Calculated properties

SiHI3 adsorbed on Ni-terminated δ-Ni2Si(100) (axes b < a < c) by rev-vdW-DF2 (remark: some starts fell apart, so it may be short-lived) -> shortest bond from adsorbate I to surface Ni 2.57 Å, shortest bond from adsorbate Si to surface Ni 2.16 Å, shortest bond from adsorbate H to surface Ni 1.52 Å, longest I-Si bond length within the adsorbate 2.79 Å, Si-H bond length within the adsorbate 1.90 Å